Computed values

r²SCAN gives the (01-1) surface of La5Gd3O12 (P1) (ending in LaO2 over LaGdO2 and O, from the bulk band edges) an electron affinity of 0.52 eV.
r²SCAN predicts that the (101) surface of ZrAl3-type Pd3In (I4/mmm) (ending in Pd over Pd and In) has a work function of 4.43 eV.
HSE06 gives a (110)-oriented surface of Ca₂ZrTiGe₂O₁₀ (#2) (O-terminated, with O, O, O and Ca₂ZrTiGe₂O₂ beneath, from the bulk band edges) an electron affinity of 3.21 eV.
HSE06 gives the (0001) surface of Ca6GaN5 (P63/mcm) (ending in half a plane of Ca over 2 N, from the bulk band edges) (remark: The ionisation energy lies outside the usual range, so it may be wrong) an electron affinity of 0.69 eV.